First-principles data

Formula  Space group  Theory  Quadrupole coupling size (Ru) [MHz]  Highest NQR line (Ru) [MHz]  Field gradient Vzz (Zn) [×10²¹ V/m²]  Field gradient's asymmetry (Zn)  Quadrupole coupling size (Zn) [MHz]  Highest NQR line (Zn) [MHz]
LaRuZn₂  P2₁/m, monoclinic  r2SCAN  154  46.0  4.25  0.60  12.5  3.54